Simulation summary

Within ωB97M-V/SMD//B3LYP-D4, the wet chemical oxidation of the Si-Ge bond in SiGe (cluster model Si(GeH3)2(OH)-GeH3) by aqueous H2SO5 (3 extra waters included explicitly, relative to the preassociated etchant at 1 M, multistep oxidation path) (remark: this method missed its lab check; in ωB97M-V/SMD it lies below a neighboring minimum, so is no barrier from that side) is found to have a ΔG‡(TS1) relative to separated reactants (Si–O formation + 2 H transfers, 25 °C) of 63.2 kJ mol⁻¹.
the reaction Rh(EtCp)(chd)* → Rh(cyclo[C(CHCH3)CHCHCHCH])(chd)* + H* on Rh(100) (chd: 1,3-cyclohexadiene) was studied in harmonic transition-state theory on RPBE//rev-vdW-DF2, where its reactive sticking coefficient at 300 °C (log10) equals -8.8.
an extra O atom in amorphous W50Si20N30 (in one cell, at the highest saddle of the easiest endless path, with nearby atoms Si 1.67, W 2.08, W 2.09, W 2.58 Å away, without zero-point energy) was studied in DFT-r2SCAN (remark: not checked against measurements; for H in metallic glasses such barriers are mostly above the measured ones; a learned potential made the glass), where its permeability activation energy E_Φ per atom referenced to ³O2(g) equals -0.54 eV and its activation energy for diffusion equals 2.78 eV.
Within DFT-r2SCAN, interstitial O near the interface of amorphous Al2O3 on amorphous InGa3Zn2O8 (2.2 Å into the amorphous InGa3Zn2O8 from interface 1, bonded to 1 Al + 1 In + 1 Zn at charge +2, bonded to 2 Al + 1 Ga + 1 Zn at charge -2, Fermi level at the VBM of amorphous InGa3Zn2O8, against O2 molecules) (remark: one site in one model; includes a wider rearrangement of the stack; not converged with the cell's size; not checked against measurements) is found to have a defect formation energy in charge state 0 of 0.63 eV.
Within PW6B95-D3(BJ)//ωB97X-D3(BJ), a gas-phase ligand-exchange intermediate (reactants ScBr3 + TiCl4, products ScBr2Cl + TiBrCl3) (spin singlet, original and newly formed bonds coexisting) (remark: not checked against measurements) is found to have an enthalpy at 298 K with respect to the infinitely separated reactants of -80.6 kJ mol⁻¹.
An O atom (bonded to 2 In and 2 Zn; 3.32 Å from the defect) at an O vacancy with one H 2.4 Å away (charge -1; as H on metal; the missing O was bonded to 2 In, 1 Ga and 1 Zn; the metals nearest to the vacant site are In at 1.5 Å, In at 1.8 Å, Zn at 2.6 Å, Ga at 2.9 Å and Zn at 3.7 Å) in amorphous oxide with a metal composition of In:Ga:Zn = 5:1:3 was studied in DFT-r2SCAN (remark: such values missed their lab check; a learned potential made the glass; it may ionize in a larger cell; metals trap two of the electrons, and in HSE06 such forms are almost never as stable as charge +1), where its ¹⁷O quadrupole coupling constant (C_Q) equals -2.30 MHz and its EFG asymmetry parameter η equals 0.70.
Within r2SCAN+rVV10, S at the O site near the interface of a-HfO2 on ML MoS2 (a-HfO2 side, 1.2 Å from interface 1, site with 3 Hf nearest neighbors) (remark: one site in one model; a metastable level in HSE06; the glass itself may hold the carrier; includes a wider rearrangement of the stack; the same calculation in HSE06 missed its lab check) is found to have a trap energy above the valence band of 1L MoS2, +2/0 transition of 0.72 eV and a trap energy above the valence band of 1L MoS2, +1/0 transition of 0.40 eV.
A Zn atom (in C2H5Zn; bonded to C, and to 2 C and 2 Si of the surface) of reacted ZnEt2 (split into C2H5Zn (on C and Si) and C2H5 (on Si)) on bare 4H-SiC(11-20) (coverage 0.93 × 10¹⁴ cm⁻²) was studied in PBEsol ΔSCF on r2SCAN+rVV10 geometries (remark: its lab check passed, but had no case like this; its calibration, in a metal, may not carry over; other products may be lower), where its Zn 2p3/2 BE (vs. E_vac of the adsorbate-free surface, one-point calibration to experiment) equals 1027.58 eV.
Within transition-state theory on r2SCAN+rVV10, the reaction Si-H + HCl → Si-Cl + H2 of one molecule with one Si-H bond in hydrogenated a-Si containing 10 atomic percent hydrogen (represented by H12Si108) (one 1.5-Å bond chosen because its product lies low, the Si under attack bonded to 1 H and 3 Si, the departing H to 1 Si) (remark: not checked against measurements; a learned potential made the glass; some cells of the glass have a lower form; may be several orders of magnitude too high; no tunnelling or back reaction) is found to have a reaction rate per bond at 25 °C in equilibrium with a gas reservoir at 1 bar (log10 of the value in s⁻¹) of -11.6.
Within transition-state theory on r2SCAN+rVV10, the reaction Ga-O + H2S → Ga-SH + H-O of one molecule with one Ga-O bond in amorphous Ga2O3 (at one 2.01 Å bond picked as typical, with the attacked Ga bonded to 6 O, and the leaving O to 3 Ga at angles of 107° and 131° to the bond) (remark: not checked against measurements; a learned potential made the glass; other bonds change too; may be several orders of magnitude too high; the search is unsure in glasses with a metal; no tunnelling or back reaction) is found to have a log₁₀ k (k in s⁻¹, from the reactant complex, 25 °C) of 9.1 and a reaction rate per bond at 25 °C in equilibrium with a gas reservoir at 1 bar (log10 of the value in s⁻¹) of -41.9.
Within r2SCAN+rVV10, a surface Ta atom (bonded to 5 N, and to I of the adsorbate; 0.6 Å below the adsorbate-free surface's top heavy atom; one of 4 alike) beside reacted SiI4 (split into I2Si (on Ta) and 2 × I (on Ta)) on distorted cubic TaN(100) without adsorbates (coverage 0.65 × 10¹⁴ cm⁻²) (remark: the thin slab distorts; the surface is metastable, as it has a lower form; other products may be lower) is found to have a d_min(Ta–N) of 2.19 angstrom, a longest Ta–N bond length of 2.29 angstrom and a Ta(surface)-I(adsorbate) bond distance of 2.86 angstrom.
A Ca_Ga-H_i pair in hexagonal gallium nitride (charge +1, spin 1/2, about C1 symmetry, nucleus: Ga with 4 N at 1.93 to 1.95 Å, 4.69 Å from the atom with the most spin) was studied in PBEsol on HSE06 geometries, where its Voronoi atomic spin population ρ equals 0.003 electrons.
The band of the bend of SiH bonded to three Si (2 modes per cell) at the reacting site after the step SiH2Cl2(g) → SiHCl2* + H* (at the two atoms of one dimer (bare Si and bare Si)) on clean, 2×1-reconstructed (001) face of silicon (in-plane cell area of 2.4 nm²) was studied in r2SCAN+rVV10 (remark: not checked against measurements; the product may have lower forms), where its infrared intensity I_⊥ (per cell, field perpendicular to the surface plane) equals 0.6 km/mol.
Within DFT-HSE06, a N_O-Sr_Hf pair in HZO [Pc] (polar orthorhombic phase, Hf and Zr in alternate (001) planes, charge 0, spin 1/2, on the O site with 2 Hf and 1 Zr at a mean 2.11 Å, about C1 symmetry, nucleus: Sr with 7 O at 2.34 to 2.93 Å and 1 N at 2.70 Å, part of the defect, 2.7 Å from the atom with the most spin) is found to have a nuclear quadrupole coupling constant of ⁸⁷Sr of 81.6 MHz, an EFG asymmetry parameter η of 0.85, a Voronoi atomic spin population ρ of 0.002 electrons and an atomic d spin population ρ_d (PAW sphere) of 0.001 electrons.
Within RPBE//rev-vdW-DF2, the decomposition of adsorbed Hf(CH3) to adsorbed Hf(CH2) and adsorbed H on silicon-terminated HfSi(210) (indexed with b < c < a) is found to have an activation energy (E_a) relative to the adsorbed reactant state of 1.08 eV.
The point defect Ga_Zr in m-zirconia (net spin moment: 1 μB for charge 0, 0 μB for charge -1) was studied in DD-r2SCAN + one-dimensional multiphonon theory with HSE06 coupling (remark: the same atoms are lower as another defect; the host also self-traps holes; from an extrapolated curve; near or past the s-wave limit, so it only shows fast capture; such values missed their lab check badly, and real capture can be far faster), where its direct MPE hole capture cross section at 300 K (initial charge -1) equals 9.7e-13 cm².
Within r2SCAN molecular dynamics, the recoil ejection of P from the surface of bare GaP(110) (kick along the outward normal to the P atom, which has 4 P-Ga bonds to the surface and lies 2.13 Å below the highest atom, 1.25 nm² cell at 0 K) (remark: not checked against measurements; it probably has to squeeze past another atom; a weaker kick sends it skimming sideways, and might free it in the end) is found to have an E_th for recoil ejection of 11.1 eV and a ratio of the threshold recoil energy T_th to the fixed-atom removal energy E_rem of 1.54.
Within DFT-r2SCAN, silver diffusion by exchange with a vacancy in Mo3Al [Pm-3n] (substituting for Mo, as a complex with a vacant Mo site) (remark: not checked against measurements; an upper bound; activation energies built on it missed their lab check) is found to have an energy barrier for migration parallel to [010] of 3.72 eV, an E_m (3D), upper bound of 4.18 eV and an E_saddle,max (solute hops) − E_min (solute–vacancy pair) of 2.45 eV.
An O atom (bonded to 3 In and 1 Zn; 2.37 Å from the defect) at an O vacancy holding two H (charge 0; as two H on metals; the missing O was bonded to 3 In; nearest metals In at 2.1 Å, In at 2.2 Å, In at 2.2 Å, In at 3.0 Å and In at 3.4 Å) in amorphous oxide with a metal composition of In:Ga:Zn = 4:1:1 was studied in DFT-r2SCAN (remark: such values missed their lab check; a learned potential made the glass; the sign means little, as η is near 1), where its ¹⁷O quadrupole coupling constant (C_Q) equals 2.45 MHz and its EFG asymmetry parameter η equals 0.93.
The point defect Mo_Ga in zinc-blende gallium arsenide [F-43m] (net spin moment: 2 μB for charge +1, 1 μB for charge 0) was studied in HISS (remark: the spin is unsure; such values missed their lab check), where its luminescence band width at 0 K for capture of an electron by the defect with charge +1 equals 0.10 eV and its emission FWHM at 0 K for hole capture in charge state 0 equals 0.10 eV.
Within r2SCAN+rVV10, Hf(NMe2)4 adsorbed on bare amorphous HfO2 (0.84 intact molecules per nm²) (remark: one small patch, and a learned potential made the glass) is found to have a shortest Hf-O bond length between adsorbate and surface of 2.23 angstrom, a shortest N-Hf bond length between adsorbate and surface of 2.23 angstrom, a largest adsorption-induced change in Hf-N bond length of 0.274 angstrom and a largest adsorption-induced change in C-N bond length of 0.034 angstrom.
N on Ge's site with added H near the interface of pseudomorphic Si0.5Ge0.5 on Si(001) (distance from interface 1 into the Si0.5Ge0.5: 3.1 Å) was studied in TASK (remark: one site in one model; the passivant doesn't stay bonded at the defect; the same calculation in HSE06 missed its lab check), where its trap energy E_T − E_V for the 0/-1 transition, with respect to the Si0.5Ge0.5 valence band equals 0.46 eV.
Within ωB97M-V/SMD//B3LYP-D4, the aqueous cleavage of the Ge-H bond of GeH3-H by HF with H3O⁺ (3 further explicit waters, etchant at 1 mol/L, its parts already together, direct path with no adduct) (remark: this method missed its lab check; the change with temperature is unreliable; ωB97M-V's barriers for Ge and SiGe are far above those from measured etch rates) is found to have a maximum Gibbs energy rise from the reactants or any minimum to a later transition state at 80 °C of 141.6 kJ mol⁻¹ and a log10 of the Eyring rate constant per bond (s⁻¹) at 80 °C and 1 M preassociated etchant of -8.1.
The point defect Ta_In in InAl3P4 [P-43m] (chemically ordered alloy) was studied in DD-RSH-CAM (remark: a charge may not be stable), where its minimum stable charge q_min equals -1 e.